formula, space group, method, result
monoclinic V2W2O11 (vanadium tungsten oxide), C2/m, r²SCAN+rVV10, ρ_calc 5.49 g/cm^3; ΔE vs. competing phases 27 meV/atom; atomisation energy per atom 6.25 eV/atom
trigonal Pd-Cu-Be compound PdCu2Be3, P-3m1, r2SCAN, ρ_calc 7.09 g/cm^3; ΔE vs. competing phases 20 meV/atom; atomisation energy per atom 4.13 eV/atom; density of states at the Fermi level 0.27 per eV per atom
rhombohedral NaLu2CuSe4 (sodium lutetium copper selenide), R3m, r²SCAN+rVV10, ρ_calc 6.77 g/cm^3; ΔE vs. competing phases 17 meV/atom; atomisation energy per atom 4.78 eV/atom
hexagonal Ti3W10C13 (titanium tungsten carbide), P6_3/mmc, r2SCAN, ρ_calc 13.31 g/cm^3; ΔE vs. competing phases -5 meV/atom; atomisation energy per atom 7.79 eV/atom; density of states at the Fermi level 0.13 per eV per atom
monoclinic Al1 Ca3 S8 Sc1 Si1, P2_1/c, r2SCAN, ρ_calc 2.49 g/cm^3; ΔE vs. competing phases 102 meV/atom; atomisation energy per atom 4.78 eV/atom
tetragonal CaCu2O4 (calcium copper oxide), P4_2/mmc, r2SCAN, ρ_calc 4.30 g/cm^3; ΔE vs. competing phases 138 meV/atom; atomisation energy per atom 4.40 eV/atom
trigonal Al2 Li2 Ni9 O24 Zn11, P-3m1, r²SCAN+U, ρ_calc 6.33 g/cm^3; ΔE vs. competing phases 72 meV/atom
tetragonal N2 Po1 Zr2, P4_2/nmc, r2SCAN, ρ_calc 6.86 g/cm^3; ΔE vs. competing phases 42 meV/atom; atomisation energy per atom 6.15 eV/atom
cubic Fe-Ru-Al compound FeRuAl2, Fm-3m, r2SCAN, ρ_calc 6.79 g/cm^3; ΔE vs. competing phases 112 meV/atom; atomisation energy per atom 5.00 eV/atom
Sc8InS4, I4/m, r2SCAN, ρ_calc 3.72 g/cm^3; ΔE vs. competing phases 81 meV/atom; atomisation energy per atom 4.92 eV/atom; density of states at the Fermi level 0.38 per eV per atom
GeP3, R-3m, r²SCAN+rVV10, ρ_calc 3.86 g/cm^3; ΔE vs. competing phases 16 meV/atom; atomisation energy per atom 3.67 eV/atom; density of states at the Fermi level 0.20 per eV per atom
rhombohedral B2 Ba1 O6 Th1, R-3, r2SCAN, ρ_calc 5.38 g/cm^3; ΔE vs. competing phases 49 meV/atom; atomisation energy per atom 6.98 eV/atom